Simulation summary

Compound & System & Functional & Remark & Result \\
\hline
beta-silicon nitride & interstitial Si, net spin 0 μB at charge -2 and 1 μB at charge -3 & DD-r2SCAN & - & transition level above valence band (-2/-3) 5.53 eV; transition level below conduction band (-2/-3) 1.42 eV \\
amorphous In-Zn oxide (In:Zn = 1:5) & O atom (bonded to 4 Zn; to 1 In and 3 Zn without the defect; 1.86 Å from the defect) at an O vacancy holding one H (charge +1; as H on metal; the missing O was bonded to 1 In and 4 Zn; nearest metals Zn at 1.8 Å, Zn at 2.2 Å, In at 2.2 Å, Zn at 2.6 Å and Zn at 2.7 Å) & HSE06 on r2SCAN geometries & such values missed their lab check; a learned potential made the glass & quadrupole coupling C_Q of ¹⁷O -2.81 MHz \\
gas-phase dissociative ionization e⁻ + GeMe2(iPr) → GeMe2 + iPr⁺ + 2 e⁻ & - & PBE0-D3(BJ)//ωB97X-D3(BJ) & not checked against measurements; a structure keeps a stray imaginary mode & thermochemical threshold energy at 0 K 9.15 eV \\
α-cristobalite SiO2(101) with 4.9 single silanols per nm² & F atom (in C2F4; bonded to C; one of 4 alike) of reacted C2F4 (turned into C2HF4O (with OH from the slab, on Si)), coverage 0.61 per nm² & PBEsol ΔSCF on r2SCAN+rVV10 geometries & its lab check passed, but had no case like this; other products may be lower & core-level F 1s binding energy (from the vacuum level of the adsorbate-free surface, calibrated to one measured line) 692.65 eV \\
B_i at the C54-TiSi$_2$(001)/TiN(111) CSL interface (Ti-terminated TiN) & one solute atom per 1.38 nm², matched at 7:19 surface cells, rotated by 4.2°, TiN strained by -3.1% and -3.6%, with a the shortest axis and c the longest & RPBE & the same calculation in r2SCAN missed its lab check; an idealized interface, with no sites tried inside the TiN; the host has moments that may be an artifact; the interface was relaxed in a higher electronic state; the conductor would break within itself first & Rice-Wang change in the work of separation per solute atom (negative if embrittling) (solute on the TiSi2 fracture surface) 0.11 eV \\
the transition state for diffusion of H into the Mo(110) surface & 1.8 H atoms/nm², between its most stable site up to 2.15 Å deep and that 2.15 to 4.3 Å deep & rev-vdW-DF2 & - & vibrational frequency of H in the fixed host (lower of two modes across the path) 1281 cm⁻¹; vibrational frequency of H in the fixed host (higher of two modes across the path) 2050 cm⁻¹ \\
surface reaction cyclo[CH(O)CHCHCHCH](ads) → cyclo[CCH(O)CHCHCH](ads) + H(ads) on Rh(211) & - & harmonic transition-state theory on RPBE//rev-vdW-DF2 & - & log10 of the forward rate constant in s⁻¹ (200 °C) 1.1; log10 of the forward rate constant in s⁻¹ (300 °C) 3.2; log10 of the forward rate constant in s⁻¹ (400 °C) 4.6; log10 of the backward rate constant in s⁻¹ (300 °C, per site at unit coverages) 7.6 \\
gas-phase protolysis Ru(EtCp)(dmpd) + CH3OH → Ru(CH3O)(dmpd) + EtCpH & EtCpH: 1-ethylcyclopentadiene, dmpd: 2,4-dimethylpentadienyl & ωB97X-D3(BJ) & - & activation entropy at 298 K and 1 bar (from separated reactants, singlet path) -167.2 J/(mol K); zero-point contribution to the activation enthalpy (from separated reactants, singlet path) -10.6 kJ/mol \\
reaction cyclo[CH(CH(CH3)2)CH2CH2CH(CH3)CH2CH2]* → cyclo[C(CH(CH3)2)CH2CH2CH(CH3)CH2CH2]* + H* on Ru(10-15) & - & rev-vdW-DF2 & not checked against measurements & reaction energy (each species adsorbed separately) -0.18 eV \\
reaction [Ti(OH)$_4$(H$_2$O)$_2$] + NO$_3$⁻ + H⁺ ⇌ [TiO(NO$_3$)(OH)(H$_2$O)$_3$] + H$_2$O in aqueous solution & ligand, in any protonation state: nitrate & PBE0-D3(BJ)/SMD//B3LYP-D4 with no outer waters and a literature proton hydration energy & not checked against measurements, and ωB97M-V/SMD's mean absolute error on binding constants is 8.1 log units & log10 of the equilibrium constant at 25 °C 3.9 \\
5-layer-thick WSe$_2$ nanosheet stacked as AbA BcB CaC AbA BcB & sites lettered from the bottom, anions in capitals & rev-vdW-DF2 with spin-orbit coupling & not checked against measurements & conduction band minimum relative to the vacuum above (at 0.56 of the way from Γ to K) -4.248 eV; share of the conduction band minimum on layer 1 from the bottom 28 %; share of the conduction band minimum on layer 2 from the bottom 39 %; share of the conduction band minimum on layer 3 from the bottom 24 %; share of the conduction band minimum on layer 4 from the bottom 8 %; share of the conduction band minimum on layer 5 from the bottom 2 % \\
clean germanium-terminated silicon (001) surface, 2×1 & reaction Sn (adatom) + Ge (top layer) → Sn (top layer) + Ge (adatom) (incorporation of an adatom), 2.36 nm² cell & r2SCAN+rVV10 & - & mean length of the Sn atom's bonds to the host (as an adatom) 2.74 Å; mean length of the Sn atom's bonds to the host (in the top layer) 2.70 Å \\